RPBE gives P substituting for Ir at the coincidence interface of IrAl(110) with Ta-terminated WC-type TaN(0001) (Γ = 1/1.14 atoms/nm², 9:16 interface supercell, twisted by 5.9°, TaN lattice strained -0.4% and -4.2%) (remark: not checked against measurements; an idealized interface, with no sites tried inside the TaN) a ΔE$_{seg}$ for the lowest-energy segregation site, bulk IrAl substitutional reference (negative = attractive) of -1.88 eV.